Calculated properties

At the r2SCAN with a full core hole level, the mean spectrum of 8 random O atoms in amorphous InGaZnO4 (quenched, defect-free, sample ID 8, 1 eV broadening applied, energy calibrant: measured ZnO peak) (remark: such values missed their lab check; a learned potential made the glass) shows an onset energy of the oxygen K-edge NEXAFS spectrum at the 0.25 Mb level of 532.17 eV, a centroid energy of the O K-edge absorption spectrum between 528 and 548 eV of 538.72 eV and an O K-edge XAS peak position (only peak) of 534.5 eV.